crystal, symmetry, theory, remark, result, observed
ordered MgZr0.5Ti0.5O3, P4/mmm, SevenNet-0 (machine-learned potential), -, volume 13 A^3/atom, -
B20 CoSi, -, PBE, -, lowest ω_opt(Γ) (< 0 if imaginary) 176.1 1/cm, -
bcc Cr, -, PET-OMat-S (machine-learned potential), -, incompressibility 204 GPa, bulk modulus 160 GPa (bcc)
Pb2LiC4, Amm2, PET-OMAD-S (machine-learned potential), -, lowest ω_opt(Γ) (< 0 if imaginary) -79.32 1/cm, -
ScInGeSiO7, P1, LDA, -, effective mass of electrons 0.46 m0, -
ordered Sn0.1Ge0.7Si0.2, R3m, PBE, doubtful, density of states within about 0.2 eV of the Fermi energy 0.045 states/eV per atom, -
CoPtPdNi, P4mm, PET-OMat-S (machine-learned potential), without LO-TO splitting, top zone-centre optical mode 229 1/cm, -
BaSrZr2O6, P4/mmm, LAK, doubtful: it includes the strain energy of another functional's geometry, ΔEf -3.6 eV/atom, -